[rev-vdW-DF2] TiSn2PtSe8 (Cm, no. 8): volume = 23.7 Å³ per atom